Sb on W's site in amorphous W2N, mean over sites by r2SCAN (remark: not checked against measurements; a learned potential made the glass; sites were chosen for an easy hop of the host's atom) -> impurity–vacancy binding energy with a neighboring V_W (positive values mean attraction) 0.70 eV